DFT results

* SmPd₂Al₃ (space group No. 191): DFT-r2SCAN rms displacement along one axis at 0 K (Sm) 0.035 Å, rms displacement along one axis at 0 K (Pd) 0.038 Å, rms displacement along one axis at 0 K (Al) 0.053 Å
* BiMgO$_{3}$ (space group Pnma): r²SCAN with spin–orbit coupling (remark: The undoped crystal's own electrons and holes change the coefficient by 10 μV/K or more up to 10²¹ per cm³ at 300 K, up to 10²¹ at 600 K and up to 10²¹ at 900 K, and the second set's often at heavier doping and lower temperature too. Those values hang on the overlap, and on giving electrons and holes the same relaxation time. r2SCAN can close a real gap. HSE06 gives these bands no gap) undoped conductivity over relaxation time (c, 300 K) 10 ×10¹⁸ per Ω m s, undoped conductivity over relaxation time (c, 600 K) 18 ×10¹⁸ per Ω m s, undoped conductivity over relaxation time (c, 900 K) 23 ×10¹⁸ per Ω m s
* Ti$_{2}$NiRuSb$_{2}$ (space group I$\bar{4}$2d): r²SCAN with spin–orbit coupling (remark: The undoped crystal's own electrons and holes change the coefficient by 10 μV/K or more up to 10¹⁹ per cm³ at 600 K and up to 10²⁰ at 900 K, and the second set's often at heavier doping and lower temperature too. Those values, of which some even have their sign reversed, hang on the gap, and on giving electrons and holes the same relaxation time. HSE06 gives these bands a gap of 0.75 eV) undoped Seebeck coefficient (a, 300 K) -81 μV/K, undoped Seebeck coefficient (a, 600 K) -68 μV/K, undoped Seebeck coefficient (a, 900 K) -64 μV/K, undoped Seebeck coefficient (c, 300 K) 269 μV/K, undoped Seebeck coefficient (c, 600 K) 162 μV/K, undoped Seebeck coefficient (c, 900 K) 126 μV/K
* Zn$_{2}$GaCr$_{3}$Se$_{8}$ (space group R$\bar{3}$m), at 600 K: DFT-r2SCAN cubic forces at classical thermal displacements percent of harmonic 24, four phonon percent of heat carrying phonons scattering 10, tunnelling percent of conductivity 7
* BiCrSbO$_{6}$ (space group P4$_{2}$nm), at 600 K: r²SCAN+U frequency below which heat is carried (50%) 62 cm-1, frequency below which heat is carried (90%) 186 cm-1
* AgAlSeS (space group Cc): DFT-r2SCAN largest longitudinal e 0.30 C/m², largest longitudinal d 6.3 pC/N, largest shear d 14.3 pC/N, size of hydrostatic d 0.6 pC/N, largest longitudinal g 83.0 mV m/N, largest thickness coupling k2 1.2 %
* Cu$_{2}$MgSiSeS$_{3}$ (space group Cm): DFT-HSE06 electronic permittivity 5.71, refractive index 2.39, birefringence 0.085, reflectance below the gap 0.168, electronic polarisability 22.6 Å³ per formula unit
* Bi$_{2}$ZnO$_{6}$ (space group P$\bar{3}$1m), at 300 K: DFT-r2SCAN frequency below which heat is carried in 100 nm grains (50%) 72 cm-1, frequency below which heat is carried in 100 nm grains (90%) 338 cm-1
* bismuth orthoniobate (space group C2/c), conduction electrons: HSE06 with spin–orbit coupling Seebeck coefficient at 600 K (doping 1e+18 per cm³) -756 μV/K, Seebeck coefficient at 600 K (doping 1e+19 per cm³) -558 μV/K, Seebeck coefficient at 600 K (doping 1e+20 per cm³) -361 μV/K, Seebeck coefficient at 600 K (doping 1e+21 per cm³) -176 μV/K
* BiIrTe (space group P2$_{1}$3), valence-band holes: HSE06 with spin–orbit coupling Seebeck coefficient at 900 K (doping 1e+18 per cm³) 350 μV/K, Seebeck coefficient at 900 K (doping 1e+19 per cm³) 458 μV/K, Seebeck coefficient at 900 K (doping 1e+20 per cm³) 276 μV/K, Seebeck coefficient at 900 K (doping 1e+21 per cm³) 108 μV/K
* gadolinium disulfide (space group P2$_{1}$/c), at 300 K: DFT-r2SCAN frequency below which heat is carried (50%) 50 cm-1, frequency below which heat is carried (90%) 131 cm-1
* MnInHfS3 (space group Cmcm), at 300 K: DFT-r2SCAN (remark: metallic, and in good metals electrons carry most of the heat; the lattice part leaves out scattering by electrons, so may be too high) lattice thermal conductivity (a) 1.2 W/(m K), lattice thermal conductivity (b) 0.30 W/(m K), lattice thermal conductivity (c) 0.97 W/(m K)